DFT results

According to r2SCAN, monoclinic Ta<sub>2</sub>Nb<sub>2</sub>C<sub>3</sub> (No. 12) has a shear modulus of 157 GPa and a Young's modulus of 393 GPa.
At the r2SCAN level, CoSnSi2 (P4/mmm) shows a formation energy of 0.05 eV per atom.